trigonal yttrium scandium nitride YSc2N3 (P-3m1), under biaxial strain of +1% in the (10-10) plane / CHGNet 0.3.0 (machine-learned potential) / strain energy per atom: 1.999 meV per atom / half-trace of the in-plane stress tensor (compression negative): 2.530 GPa
SnLaSbTe4, sheet / PBEsol / calculated lowest direct band-gap energy E_dir: 0.684 eV
WHf3Si4 (Pmm2) / PBEsol / calculated band gap E_g: 0.0 eV
monoclinic CsVAs2Te7 (C2) / PBE / calculated band gap E_g: 0.0 eV
Zn4HgS5 (I-4m2) / MACE-MPA-0 (machine-learned potential) / formation energy: -0.7 eV per atom
Ba2ZrTiO6 (Fm-3m) / PBE (remark: doubtful) / harmonic mean of the directional hole effective masses: 1.171 m0
monoclinic MnFe2 intermetallic (C2/m), +2.4% strain applied along the [001] axis / PBEsol / net magnetization: 0.0 μB per atom
NbMoN2 (R-3m) / PET-OMAD-S (machine-learned potential) (remark: doubtful: it relaxed to a cell whose proportions differ from the given one's by over 8%) / formation energy: -0.7 eV per atom
rhombohedral cobalt nickel oxide CoNiO4 (R-3m), -4.5% uniaxial deformation along [11-20], cell otherwise fixed / PBE+D3(BJ) / mean nearest-neighbor separation: 1.853 Å / minimum first-shell coordination distance d_min of Co: 1.851 Å / longest Co–X distance (X = first-shell neighbor): 1.871 Å
triclinic AgGeF6 (P-1) / WC / volume: 13 Å3/atom
cubic ordered Ge0.125Si0.875 (P-43m), biaxially strained by -2.25% in the (001) plane, cell otherwise fixed / PBE (remark: without LO-TO splitting) / maximum zone-center phonon frequency (no LO-TO splitting): 521 1/cm
monoclinic ordered Sc0.5In0.5N (C2) / r2SCANh / calculated band gap E_g: 2.8 eV